Calculations on Ag2Cu2NpS4 [C2/m] with r2SCAN yield an electron density-of-states effective mass of 5.4 m_e, an effective conduction band density of states (300 K) of 3.2e+20 per cm³, a spacing of the two lowest conduction bands in the spin channel of the CBM of 0.10 eV, an effective hole mass of 0.75 m_e, a hole density-of-states effective mass of 1.1 m_e and a N_V (300 K) of 3e+19 per cm³. Calculations on La8P3Te4S [R-3m] with r2SCAN+rVV10 yield a centroid of the occupied Te 5s PDOS (E_F = 0) of -11.81 eV, an occupation n_5p per Te atom of 4.4, a centroid of the occupied Te 5p PDOS (E_F = 0) of -3.50 eV, an occupation n_3p per S atom of 4.5 and a centroid of the occupied S 3p PDOS (E_F = 0) of -4.53 eV. With r2SCAN, we obtain for the 121Sb Mössbauer spectrum of Pd2RhSb [F-43m] a Sb isomer shift relative to InSb of 2.26 mm/s and a Mössbauer quadrupole coupling of antimony of 0.00 mm/s. Calculations on FrInPb [P4/nmm] with r2SCAN yield an occupation n_6p per Pb atom of 2.9 and a centroid of the occupied Pb 6p PDOS (E_F = 0) of -1.83 eV.